## K3V2O6 (Cmmm, No. 65)
HSE06 hybrid DFT results
volume: 14.2 Å³ per atom

## CaGa2Si2 (P-3m1, No. 164), without spin polarization
r2SCAN meta-GGA results
volume: 20.9 Å³ per atom

## MgNi6Ga (P4/mmm, No. 123), double counting: fixed, bands: pbesol, kelvin: 600
PBEsol+DMFT at 600 K with a fixed double counting, paramagnetic results
paramagnet's gap by DMFT: 0.0 eV
mass enhancement by DMFT: 1.73
electronic heat capacity coefficient γ by DMFT, per formula unit: 56.5 mJ/(mol K²)
paramagnet's largest lasting local moment along one axis by DMFT: 0.21 μB
largest instantaneous local moment along one axis by DMFT: 1.01 μB

## CuMnFeO3 (P21/m, No. 11)
r2SCAN meta-GGA results
bulk modulus: 140 GPa

## Cr2MnGe (I4/mmm, No. 139)
r2SCAN meta-GGA results
net magnetic moment: 0.68 μB per atom

## VOF (P-1)
r2SCAN+U results
remark: the magnetic order is undecided
largest atomic moment: 1.54 μB
magnetisation: 0.00 T
lead of parallel spins over the best other order: -48.6 meV per magnetic atom

## In2SbTe2 (Pm, No. 6)
r2SCAN+rVV10 results
formation energy: -0.32 eV per atom

## VTcO4 (I41md)
r2SCAN+U results
formation energy: -2.12 eV per atom

## Mn2FeGe (P4/mmm, No. 123)
r2SCAN meta-GGA results
formation energy: -0.11 eV per atom

## La2MnCd2P4 (P21/m, No. 11)
HSE06 hybrid DFT results
calculated band gap: 0.00 eV

## Ir3SbO8 (Immm)
r2SCAN meta-GGA results
net magnetic moment: 0.00 μB per atom

## YAuRu2O6 (P4/nbm, No. 125)
r2SCAN meta-GGA results
formation energy: -1.40 eV per atom

## Na4ZnNiO3 (P4/mmm, No. 123)
r2SCAN meta-GGA results
remark: the magnetic order is undecided
largest atomic moment: 1.30 μB
magnetisation: 0.00 T
size of the spin polarisation at Fermi level: 0.00 %
lead of parallel spins over the best other order: -0.9 meV per magnetic atom

## MgAl2RuO6 (R-3, No. 148)
r2SCAN meta-GGA results
largest atomic moment: 1.13 μB
magnetisation: 0.00 T

## SrYAlTiO6 (Pc)
r2SCAN meta-GGA results
density: 5.24 g/cm³
energy above competing phases: 46 meV/atom
cohesive energy: 6.62 eV/atom

## Fe5Ga2Si (I4/mmm, No. 139)
r2SCAN meta-GGA results
net magnetic moment: 0.00 μB per atom

## Zr3Si (I-4, No. 82)
r2SCAN meta-GGA results
net magnetic moment: 0.00 μB per atom

## Ti6V9Al (Pm-3m)
r2SCAN meta-GGA results
volume: 15.8 Å³ per atom

## GeSbSe4 (Imm2, No. 44)
r2SCAN+rVV10 results
formation energy: -0.25 eV per atom

## La6MnTe2 (P-62m)
r2SCAN meta-GGA results
shear modulus: 20 GPa
Young's modulus: 51 GPa

## monocalcium ferrite (P21, No. 4)
r2SCAN+U results
net magnetic moment: 0.00 μB per atom

## GeV2Se5 (P-1, No. 2)
r2SCAN+rVV10 results
formation energy: -0.70 eV per atom

## ErZrSbO5 (P21/c, No. 14)
r2SCAN+rVV10 results
volume: 13.6 Å³ per atom

## NiTiMoO6 (C2/c)
r2SCAN+U results
remark: the magnetic order is undecided
net magnetic moment: 0.22 μB per atom

## BiCoGeO5 (P-1, No. 2)
r2SCAN+U+rVV10 results
density: 6.59 g/cm³
energy above competing phases: 88 meV/atom

## LiSbF6 (R-3)
r2SCAN meta-GGA results
volume: 12.7 Å³ per atom

## LiRh2Ga (Fm-3m)
GGA-PBEsol results
net magnetic moment: 0.00 μB per atom

## KCrSb (P4/nmm, No. 129)
r2SCAN+rVV10 results
shear modulus: 14 GPa
Young's modulus: 35 GPa

## LiBaP (P63/mmc)
HSEsol results
net magnetic moment: 0.00 μB per atom

## K5AgO2S (P4/mmm, No. 123)
r2SCAN+rVV10 results
bulk modulus: 29 GPa

## FeNiSi (Pnma, No. 62)
r2SCAN meta-GGA results
largest atomic moment: 2.33 μB
magnetisation: 0.00 T
size of the spin polarisation at Fermi level: 0.00 %
lead of parallel spins over the best other order: -48 meV per magnetic atom

## In(NO2)3 (R-3)
r2SCAN meta-GGA results
calculated band gap: 2.42 eV